Calculated properties

PET-MAD-S 1.6 (machine-learned potential) gives the (001) surface plane of low cristobalite (silicon dioxide) (film thickness 12.3 Å) a surface energy of 2.17 J/m². When SiO2 (phase not stated) is measured, the mean surface energy is 0.287 J/m² (surface free energy in vacuo).
r²SCAN+D3(BJ) gives a neutral Se vacancy (site 2 of 8) in In3GaSe4 [P1] (32-atom cell, from the pure elements) a defect formation energy of 2.53 eV.
HSE06 gives Cs$_{2}$YbCl$_{4}$ [I4/mmm] (remark: 4f levels left out) a theoretical band gap of 6.40 eV.
r²SCAN+D3(BJ) gives Ne$_{\mathrm{i}}^{0}$ in YZn$_{2}$Al$_{2}$ [I4/mmm] (25-atom cell, chemical potentials of the pure elements) a defect formation energy of 4.33 eV.
LDA gives RuCo$_{4}$Cu$_{9}$ [P-6m2] a density of states within about 0.4 eV of the Fermi level of 0.867 states/eV per atom, a spin polarisation near the Fermi level of -46.19 % and a largest spin moment on one atom of 1.409 μB.
r²SCAN predicts that In$_{\mathrm{Se}}$ (site 2 of 2) in gamma-gallium(II) selenide (1-in-14 replacement) has a net spin moment of the cell of 1 μB and a largest spin moment on one atom of 0.118 μB.
HSE12s gives the (11-20) surface of Zr2W2C3 [R-3m] (6.3 Å film) a density of states within about 0.2 eV of the Fermi level of 0.435 states/eV per atom.
HSE06 gives S substituting for Ge in GeAs2Te4 [R-3m] (1 in 4) a theoretical gap between filled and empty levels of 0.000 eV.